{"formula": "trigonal SnAl2Rh2", "sg": "P-3m1, No. 164", "case": "on the lattice of Rh2In2Sn", "xc": "optB86b-vdW", "average DOS within approximately ±0.2 eV of the Fermi level [states/eV per atom]": 0.498}
{"formula": "orthorhombic Sn3Si6C", "sg": "Imm2, No. 44", "case": "+1% biaxial strain in the (001) plane", "xc": "HSE12s", "average DOS within approximately ±0.2 eV of the Fermi level [states/eV per atom]": 0.096, "elastic strain energy [meV per atom]": 1.932, "average in-plane normal stress (+ tensile, − compressive) [GPa]": 1.468}
{"formula": "Y3Zr", "sg": "Pm-3m", "xc": "DFT-PBEsol", "average DOS within approximately ±0.2 eV of the Fermi level [states/eV per atom]": 1.305, "Fermi velocity averaged over the Fermi surface [10⁵ m/s]": 3.060, "directionally averaged bare plasma frequency [eV]": 3.455, "product of resistivity and electron mean free path, averaged over directions [10⁻¹⁶ Ω m²]": 14.39}
{"formula": "AlSc2In", "sg": "Cmcm", "case": "on the lattice of MgSc2In", "xc": "r2SCAN+rVV10+SOC", "average DOS within approximately ±0.2 eV of the Fermi level [states/eV per atom]": 0.563}
{"formula": "rhombohedral Mo2ZrTi2", "sg": "R-3m, No. 166", "xc": "DFT-PBEsol", "average DOS within approximately ±0.2 eV of the Fermi level [states/eV per atom]": 1.307, "arithmetic mean of the Voigt and Reuss shear moduli [GPa]": 52.01, "Hill-averaged Young's modulus [GPa]": 140.2, "elastic stiffness coefficient c11 [GPa]": 226.2, "elastic stiffness coefficient c12 [GPa]": 137.8, "elastic stiffness coefficient c13 [GPa]": 100.5}
{"formula": "ScAgPdIn", "sg": "I-4m2", "case": "on the lattice of ScIrPdIn", "xc": "DFT-PBEsol", "average DOS within approximately ±0.2 eV of the Fermi level [states/eV per atom]": 0.481, "Fermi velocity averaged over the Fermi surface [10⁵ m/s]": 4.640}
{"formula": "monoclinic Sn3TeS3Se2", "sg": "Cm, No. 8", "xc": "rVV10", "average DOS within approximately ±0.2 eV of the Fermi level [states/eV per atom]": 0.145, "arithmetic mean of the Voigt and Reuss shear moduli [GPa]": 14.35, "Hill-averaged Young's modulus [GPa]": 37.69, "Poisson's ratio (Voigt–Reuss–Hill average)": 0.313}
{"formula": "tetragonal W3Nb", "sg": "P42/mmc, No. 131", "xc": "r2SCAN+SOC", "average DOS within approximately ±0.2 eV of the Fermi level [states/eV per atom]": 0.613}
{"formula": "SrLa2Zn3", "sg": "P4/mmm", "case": "on the lattice of CaLa2Zn3", "xc": "DFT (r2SCAN)", "average DOS within approximately ±0.2 eV of the Fermi level [states/eV per atom]": 0.721, "directionally averaged bare plasma frequency [eV]": 3.639, "in-plane Drude plasma frequency [eV]": 3.836, "Drude plasma energy ħω_p along the c axis [eV]": 3.207, "product of resistivity and electron mean free path, averaged over directions [10⁻¹⁶ Ω m²]": 19.40, "ab-plane ρ × λ [10⁻¹⁶ Ω m²]": 17.45}
{"formula": "tetragonal AuNiHf2", "sg": "P4mm, No. 99", "case": "on the lattice of Ti2NiAu", "xc": "DFT (LDA)", "average DOS within approximately ±0.2 eV of the Fermi level [states/eV per atom]": 0.525, "Fermi velocity averaged over the Fermi surface [10⁵ m/s]": 4.378}
{"formula": "rhombohedral InRh2Ba", "sg": "R-3m, No. 166", "xc": "r2SCAN+D3(BJ)", "average DOS within approximately ±0.2 eV of the Fermi level [states/eV per atom]": 0.701, "Fermi velocity averaged over the Fermi surface [10⁵ m/s]": 3.852}
{"formula": "TaTi3C2N2", "sg": "P4/mmm", "xc": "SCAN", "average DOS within approximately ±0.2 eV of the Fermi level [states/eV per atom]": 0.345}
{"formula": "trigonal ordered Sr0.5Ca0.5HgSn", "sg": "P3m1, No. 156", "xc": "DFT (LDA)", "average DOS within approximately ±0.2 eV of the Fermi level [states/eV per atom]": 0.152}
{"formula": "hexagonal In2Pt3Sr", "sg": "P6/mmm, No. 191", "xc": "SCAN", "average DOS within approximately ±0.2 eV of the Fermi level [states/eV per atom]": 0.291}
{"formula": "hexagonal Ga3CuPd2Mg3", "sg": "P-62m, No. 189", "xc": "hybrid DFT (HSE06)", "average DOS within approximately ±0.2 eV of the Fermi level [states/eV per atom]": 0.300}
{"formula": "cubic RhIrTiMg", "sg": "F-43m, No. 216", "xc": "DFT (LDA)", "average DOS within approximately ±0.2 eV of the Fermi level [states/eV per atom]": 0.127, "arithmetic mean of the Voigt and Reuss shear moduli [GPa]": 103.0, "Hill-averaged Young's modulus [GPa]": 265.9, "elastic stiffness coefficient c11 [GPa]": 341.7, "elastic stiffness coefficient c12 [GPa]": 145.9, "elastic stiffness coefficient c44 [GPa]": 106.6}